Computed values

bare Ir(111) surface, Cl atom (bonded to B, and to Ir of the surface; one of 2 alike) of intact adsorbed BCl3, surface coverage 0.98 nm⁻² by r²SCAN ΔSCF on r²SCAN+rVV10 geometries (remark: its lab check passed, but had no case like this; at best metastable, as a reacted form is lower) -> Cl 2p3/2 BE (vs. E$_F$, one-point calibration to experiment) 198.65 eV
HfF$_4$(100) with an extra HfF$_4$ formula unit, reaction Hf* + pyridine(g) → Hf(py)* (py = pyridine) at the added Hf atom (originally bonded to 6 F), 1.52 nm² surface cell by HSE06-D3(BJ)//r²SCAN+rVV10 (remark: not checked against measurements) -> reaction energy of the ligand's uptake -1.70 eV
(101) surface of α-cristobalite SiO$_2$ with a single-silanol density of 4.9 nm⁻², etch step (*O)3SnF + HF(g) → (*O)2SnF2···*OH (HF adding across the Sn-O back bond; Sn in place of the reacting Si atom), 1.63 nm² surface cell by rev-vdW-DF2//r²SCAN+rVV10 (remark: r2SCAN+rVV10 missed its lab check on barriers) -> E$_{TS}$ (relative to separated reactants) -0.29 eV, reverse barrier 0.43 eV
low-density amorphous structure of InGaZnO$_4$ at 5.53 grams per cubic centimetre, In atom (bonded to 5 O; to 6 O without the defect; 2.96 Å from the defect) at an O vacancy holding two H (charge 0; as two H on metals; the missing O was bonded to 2 In, 1 Ga and 1 Zn; nearest metals Ga at 1.7 Å, Zn at 2.1 Å, In at 2.5 Å, In at 2.8 Å and Ga at 2.9 Å) by r²SCAN (remark: such values missed their lab check, which had only other elements; a learned potential made the glass) -> ¹¹⁵In NMR quadrupolar coupling parameter C_Q -155 MHz, η$_Q$ 0.51
polar orthorhombic (Pca21) ZrO2 with Ce on 6.25% of the cation sites, clamped to the polar phase's (111) plane at -2% biaxial strain, in its own lowest orientation, one quasi-random Zr30Ce2O64 cell by r²SCAN (remark: not checked against measurements) -> film energy relative to the polar orthorhombic phase (Pca2_1) film -0.4 meV per formula unit
O vacancy near the HfO$_2$/SiO$_2$/Si$_{0.75}$Ge$_{0.25}$(001) interface (Si$_{0.75}$Ge$_{0.25}$ strained to Si), 1.2 Å into the amorphous SiO2 from interface 1, the upper (001) face of Si0.75Ge0.25 against SiO2, total charge 0, reaction: Si-Si + H2 → Si-H + H-Si by HSE (remark: one path at one site in one model; not checked against measurements) -> E$_{TS}$ − E$_{IS}$ 2.07 eV, reverse barrier 3.28 eV, reaction energy, ΔE -1.21 eV
amorphous gallium zinc oxide with an atomic Ga:Zn ratio of 1:2, Zn atom (with a share of the trapped electrons; neighbours O at 1.94, 2.03 and 2.07 Å; nearest metal Zn at 2.59 Å; 4.35 Å from the defect) at interstitial H (charge -1; as a hydroxyl; nearest metals Zn at 2.3 Å, Zn at 2.4 Å, Ga at 2.6 Å, Ga at 2.6 Å and Ga at 2.9 Å) by HSE06 on r²SCAN geometries (remark: such values missed their lab check; a learned potential made the glass; metals trap two of the electrons, and in HSE06 such forms are almost never as stable as charge +1) -> ⁶⁷Zn quadrupole coupling C_Q (eQV_zz/h) 22.7 MHz, η$_Q$ 0.45
gas-phase reaction ZrH → Zr + H by a collision-limit estimate on PBE0-D3(BJ) (remark: not checked against measurements; spin-orbit coupling is treated only roughly; a ground state's spin is unsure) -> log10 of the upper limit to the high-pressure-limit rate constant (s⁻¹) at 200 °C -15.6, log10 of the upper limit to the high-pressure-limit rate constant (s⁻¹) at 300 °C -10.3, log10 of the upper limit to the high-pressure-limit rate constant (s⁻¹) at 400 °C -6.5
diamond cubic Si (Fd$\bar{3}$m), Cd at a substitutional site, charge -1, spin 1/2, about Cs symmetry, nucleus: Si with 4 Si at 2.36 Å, 5.84 Å from the atom with the most spin, mean of 2 alike by r²SCAN on HSE06 geometries (remark: sensitive to the k-mesh) -> Voronoi atomic spin population ρ 0.014 electrons
ScAl$_3$ (Pm$\bar{3}$m), Cl at a vacancy trap on the Sc sublattice, Cl coordinated by 12 Al, vacancy formation energy included, Cl referenced to Cl$_2$ gas and removed Sc to elemental Sc by r²SCAN+rVV10 on rescaled r²SCAN geometries (remark: not checked against measurements) -> E$_{sol}$ (no ZPE) 3.14 eV, solution energy with zero-point vibrational energy (ZPVE) evaluated at the r2SCAN level 3.15 eV
amorphous TiO$_2$ with 4.1 OH/nm², reaction O-H* + Hf(NMe2)4 → O-Hf(NMe2)3* + HNMe2 (Hf(NMe2)4 = tetrakis(dimethylamido)hafnium) at a full inhibitor layer of acetylacetone (enol) (bound by Hacac + OH* → C5H7O2* + H2O; 2.0 per nm²), less one molecule per cell,, 1.46 nm² supercell, gas pressure 10 Pa by transition-state theory on r²SCAN+rVV10 (remark: not checked against measurements; one patch of a glass that a learned potential made; with estimated vibrations) -> Arrhenius parameter E$_a$ for the rate constant from the adsorbed state at 250 °C 0.52 eV, log10 of the pre-exponential factor for the reaction from the adsorbed state in s⁻¹ at 250 °C 13.1, lg(k/s⁻¹) for the reaction starting from the adsorbed state, 250 °C 8.1, log10 of the reverse rate constant in s⁻¹ at 250 °C 1.4, log10 of the reaction probability at 250 °C -0.1
TiO$_2$ in the rutile structure with Mg on 1 of the Ti sites and 1 O site left vacant in 16 formula units, most stable configuration found, cell and ions fully relaxed, Cm symmetry, ideal rutile axes (a ≤ b) by PBEsol on r²SCAN+rVV10 geometries (remark: not checked against measurements) -> average titanium Born charge along a 5.82 e, mean titanium dynamical effective charge along the b axis 5.82 e, average Born effective charge of Ti along the c axis 7.18 e, average magnesium Born charge along a 2.45 e, mean magnesium dynamical effective charge along the b axis 2.45 e, average Born effective charge of Mg along the c axis 2.34 e